| Crystal | Space group | System | Functional | Remark | Electron effective mass m* [m0] |
|---|---|---|---|---|---|
| ordered Sc0.75In0.25N | Pm-3m | -2.4% isotropic strain within the (001) plane | PBE+D2 | - | 0.31 |
| 3R-MoSSe | - | +2% [11-20] uniaxial strain | GFN1-xTB (tight binding) | doubtful | 0.89 |